{"compound": "MgZnHfO4", "space_group": "Cm", "method": "r²SCAN", "median energy of optical transitions [eV]": 9.813}
{"compound": "ZnPb3O4", "space_group": "Amm2", "method": "G0W0+BSE", "median energy of optical transitions [eV]": 4.014}
{"compound": "barium aluminum copper sulfide BaAlCuS3", "space_group": "Cmcm", "method": "vdW-DF2", "median energy of optical transitions [eV]": 5.468}
{"compound": "scandium indium sulfide ScInS3", "space_group": "Cmc21", "method": "rev-vdW-DF2", "median energy of optical transitions [eV]": 4.590}
{"compound": "zinc nitride ZnN6", "space_group": "C2", "system": "pressure: 2 GPa", "method": "vdW-DF2", "median energy of optical transitions [eV]": 5.646}
{"compound": "BiAlCl6", "space_group": "R-3", "method": "GGA-PBEsol", "median energy of optical transitions [eV]": 5.833}
{"compound": "KAgC2", "space_group": "P42/mmc", "method": "GGA-PBEsol", "median energy of optical transitions [eV]": 4.922}
{"compound": "tetragonal SrSnO3", "system": "uniaxial strain ε = -3.6% along [110]", "method": "r2SCAN+D3(BJ)", "median energy of optical transitions [eV]": 9.813}
{"compound": "gallium aluminum phosphide Ga2Al3P5", "space_group": "Cm", "method": "r²SCAN", "median energy of optical transitions [eV]": 5.109}
{"compound": "PbS2O8", "space_group": "C2/m", "method": "rev-vdW-DF2", "median energy of optical transitions [eV]": 3.010}
{"compound": "CaTiP2O8", "space_group": "C2/m", "system": "+3.6% (100) biaxial strain", "method": "mTASK", "median energy of optical transitions [eV]": 11.34}
{"compound": "N", "space_group": "P63/mmc", "system": "pressure: 1.5 GPa", "method": "HSE06+BSE", "median energy of optical transitions [eV]": 12.62}
{"compound": "Al4B2N2As3P", "space_group": "P1", "system": "at 15 GPa", "method": "TASK", "median energy of optical transitions [eV]": 6.267}
{"compound": "cesium potassium copper carbide CsKCu2C4", "space_group": "P4/mmm", "system": "lattice fixed to that of KRbCu2C4", "method": "r²SCAN", "median energy of optical transitions [eV]": 4.449}
{"compound": "CS2", "space_group": "Cmce", "system": "-0.8% (001) biaxial strain", "method": "r2SCAN+D3(BJ)", "median energy of optical transitions [eV]": 4.367, "total energy per atom referenced to zero strain [meV per atom]": 0.013, "average in-plane stress (σxx + σyy)/2 (tensile > 0) [GPa]": -0.016}
{"compound": "V2S5", "space_group": "Pmmn", "method": "MVS", "median energy of optical transitions [eV]": 2.883}
{"compound": "BaSrSb2O6", "space_group": "Cm", "method": "MS1", "median energy of optical transitions [eV]": 5.039}
{"compound": "SrCa2Te3", "space_group": "P-3m1", "method": "HSE06+BSE", "median energy of optical transitions [eV]": 4.678}
{"compound": "Ca2AuO2I", "space_group": "R-3m", "system": "+0.75% (10-10) biaxial strain", "method": "GGA-PBEsol", "median energy of optical transitions [eV]": 6.270, "total energy per atom referenced to zero strain [meV per atom]": 0.623, "average in-plane stress (σxx + σyy)/2 (tensile > 0) [GPa]": 0.746}
{"compound": "Al2PN", "space_group": "Amm2", "method": "mTASK", "median energy of optical transitions [eV]": 6.574}
{"compound": "SiS2", "space_group": "I4/mcm", "method": "LDA", "median energy of optical transitions [eV]": 6.558}
{"compound": "SiCl3", "space_group": "R-3", "system": "pressure: 1 GPa", "method": "rev-vdW-DF2", "median energy of optical transitions [eV]": 9.133}
{"compound": "sodium copper selenide NaCuSe", "space_group": "Cmme", "system": "-1% (001) biaxial strain", "method": "r²SCAN", "remark": "doubtful: it relaxed to a cell whose proportions differ from the given one's by over 8%", "median energy of optical transitions [eV]": 5.353, "total energy per atom referenced to zero strain [meV per atom]": 0.139, "average in-plane stress (σxx + σyy)/2 (tensile > 0) [GPa]": -0.150}
{"compound": "AgGaSeSO8", "space_group": "Cm", "method": "GGA-PBEsol", "median energy of optical transitions [eV]": 9.071}
{"compound": "TeSe2", "space_group": "P41212", "method": "r²SCAN", "median energy of optical transitions [eV]": 2.406}
{"compound": "AgH2OCl", "space_group": "Pmma", "system": "(001)-plane biaxial strain: +2%, cell clamped out of plane", "method": "r²SCAN", "median energy of optical transitions [eV]": 9.150, "total energy per atom referenced to zero strain [meV per atom]": 1.674, "average in-plane stress (σxx + σyy)/2 (tensile > 0) [GPa]": 1.299}
{"compound": "double perovskite Sr2AlTaO6", "space_group": "Fm-3m", "system": "+2% strain along [110], no Poisson relaxation", "method": "TASK", "median energy of optical transitions [eV]": 11.03}
{"compound": "tantalum tungsten oxide Ta2WO8", "space_group": "P1", "system": "lattice fixed to that of V2WO8", "method": "r²SCAN", "median energy of optical transitions [eV]": 6.968}
{"compound": "calcium tin oxide CaSnO2", "space_group": "Pmmn", "method": "HSE06+BSE", "median energy of optical transitions [eV]": 1.109}
{"compound": "K2MgCl2I2", "space_group": "I4/mmm", "system": "pressure: 1.5 GPa", "method": "G0W0+BSE", "median energy of optical transitions [eV]": 8.617}
{"compound": "CaGeC2O6", "space_group": "R-3", "system": "lattice fixed to that of CaSnC2O6", "method": "r²SCAN", "median energy of optical transitions [eV]": 7.635}
{"compound": "wurtz-stannite Cu2ZnGeSe4", "system": "lattice fixed to that of Cu2ZnSiSe4", "method": "r²SCAN", "median energy of optical transitions [eV]": 4.223}